First-principles data

sodium mercury tin selenide (Na<sub>2</sub>HgSnSe<sub>4</sub>) [I-4, no. 82] / DFT-PBEsol (remark: doubtful) / ε<sub>s</sub> 11.6
Ga<sub>7</sub>P<sub>5</sub>As<sub>2</sub> [R3m, no. 160], in the Al<sub>7</sub>P<sub>5</sub>As<sub>2</sub> lattice / DFT (r2SCAN) / ε<sub>s</sub> 12.1